Ti at the Σ3 (111)[1-10] symmetric tilt grain boundary (coherent twin) in fcc Cu, substituting for Cu, 1.51 solute atoms per nm² | DFT (r2SCAN) (remark: the solute's site lies off the boundary plane) | shortest titanium-copper distance: 2.56 Å | Ti solute Bader net charge: 1.39 e | increase in normal expansion over the pure, solute-free grain boundary: 0.03 Å
CuAl2 (copper dialuminide) (space group No. 140), Ti at the Al position (Ti_Al), theta-phase crystal structure, 96 atomic sites per supercell | DFT (r2SCAN) | shortest titanium-copper distance: 2.67 Å | displacement of Ti from the ideal lattice site: 0.18 Å | number of nearest neighbors of the Ti atom: 11 | Ω_rel: 0.8 Å³ | lowest eigenvalue of the elastic dipole tensor: -2.2 eV | intermediate principal component of the force-dipole tensor: 1.4 eV